DFT results

When Al in place of Hf paired with a vacancy of O at the 180° domain wall on (010) in polar orthorhombic (Pca21) HfO2 (with the tetragonal pattern kept and the polar layers in register, charge +1, defect at (0, 0, 0) and (-0.25, -0.25, -0.25) of the non-polar parent's cell, 3-fold O site, one defect per 53 Å² of wall, wall moving with oxygen staying in its cation tetrahedron) is calculated with r²SCAN+rVV10 (remark: not checked against measurements; the defect partly reverses its neighbours; the wall slides freely from some places; only estimated from the clean wall's barrier; uncorrected for its images' field, which can attract the wall), the overall DW propagation barrier across the defect site (easier direction) is 1.247 eV and the overall energy barrier for the domain wall to pass the defect, harder direction is 1.944 eV.
We ran HSE06 on r²SCAN+rVV10 geometries on a vacancy of oxygen at the 180-degree domain wall on (010) in polar orthorhombic (Pca21) Hf<sub>0.5</sub>Zr<sub>0.5</sub>O<sub>2</sub> (with the tetragonal pattern kept and the polar layers in register, cations ordered in planes that alternate along c, at +1% biaxial strain across the polar axis, charge +2, defect at (0.25, 0.75, 0.25) of the non-polar parent's cell, 3-fold O site, one defect per 53 Å² of wall, wall moving with oxygen staying in its cation tetrahedron) (remark: not checked against measurements; the periodic cell distorts the wall's potential step; the wall slides freely from some places; uncorrected for its images' field, which can attract the wall) and found that its overall DW propagation barrier across the defect site (easier direction) is 0.657 eV and its overall energy barrier for the domain wall to pass the defect, harder direction is 0.669 eV.
We ran HSE06 on r²SCAN+rVV10 geometries on polar orthorhombic Pca2₁ ZrO<sub>2</sub> with Y on an Zr site paired with a vacant O site at the 180° domain wall on (100) (with the tetragonal pattern kept and the polar layers in register, charge +1, defect at (0, 0, 0) and (0.25, -0.25, 0.25) of the non-polar parent's cell, 3-fold O site, one defect per 51 Å² of wall, wall moving with oxygen staying in its cation tetrahedron) (remark: not checked against measurements; the defect changes its form as the wall passes; a layer can be half reversed, so the wall's places are only nominal; the wall slides freely from some places; the fixed cell favours places midway through a step; depends on the cell's width; uncorrected for its images' field, which can attract the wall) and found that its overall DW propagation barrier across the defect site (easier direction) is 0.614 eV and its overall energy barrier for the domain wall to pass the defect, harder direction is 0.686 eV.
When the La-on-Hf substitutional defect at a head-to-tail 90° domain wall parallel to (011) in polar o-phase (Pca21) Hf<sub>0.5</sub>Zr<sub>0.5</sub>O<sub>2</sub> (a twin that exchanges b and c, by the operation (a,c,b), cations ordered in planes that alternate along a, charge -1, defect at (0, 0, 0) of the non-polar parent's cell, one defect per 75 Å² of wall, wall moving with oxygen staying in its cation tetrahedron) is calculated with HSE06 on r²SCAN+rVV10 geometries (remark: not checked against measurements; the periodic cell distorts the wall's potential step; the wall slides freely from some places; uncorrected for its images' field, which can attract the wall), the overall DW propagation barrier across the defect site (easier direction) is 0.254 eV and the overall energy barrier for the domain wall to pass the defect, harder direction is 0.421 eV.
When Sc in place of Al paired with Sc in place of Al at the 180° domain wall on (11-20) in wurtzite AlN (the armchair inversion boundary, charge 0, defect at (0.333, 0.667, 0) and (-0.333, 0.333, -0.5) of the non-polar parent's cell, one defect per 107 Å² of wall, wall moving held flat) is calculated with r²SCAN+rVV10 (remark: not checked against measurements), the overall DW propagation barrier across the defect site (easier direction) is 2.152 eV, the overall energy barrier for the domain wall to pass the defect, harder direction is 2.171 eV and the domain-wall motion barrier without the defect, for the same wall area is 2.042 eV.
When polar orthorhombic Pca2₁ HfO<sub>2</sub> with Y on an Hf site paired with a vacant O site at the 180° domain wall on (010) (with the tetragonal pattern reversed and the polar layers in register, which is locally Pbca, charge +1, defect at (0, 0, 0) and (-0.25, -0.25, -0.25) of the non-polar parent's cell, 3-fold O site, one defect per 53 Å² of wall, wall moving with oxygen crossing the cation plane) is calculated with PBEsol on r²SCAN+rVV10 geometries (remark: not checked against measurements; a well on the path isn't counted; uncorrected for its images' field, which can attract the wall), the overall DW propagation barrier across the defect site (easier direction) is 0.895 eV and the overall energy barrier for the domain wall to pass the defect, harder direction is 1.473 eV.